First-principles data

a-SiO2 surface, OH coverage 4.1 nm⁻², etch step (*O)2SiF(OH) + HCl(g) → (*O)2SiClF + H2O(g) (HCl replacing OH), starting geometry around one Si atom: Si-F bond of 1.59 Å, Si-O bonds of 1.59, 1.61 and 1.63 Å, in a cell of 1.45 nm² by rev-vdW-DF2//r2SCAN+rVV10 (remark: not checked against measurements; one patch of a glass that a learned potential made; one site of one small amorphous model; the reference surface relaxed to a lower form; the surface is metastable, as it has a lower form) → pre-reaction adsorption energy, negative for a bound state -0.47 eV